formula & system & functional & remark & work function with the adsorbate [eV] \\
\hline
Ir(111)-(2×2) with 0.25 ML of O in fcc sites & intact adsorbed GaCl3, coverage 0.98 per nm² & r2SCAN on r2SCAN+rVV10 geometries & at best metastable, as a reacted form is lower & 6.15 \\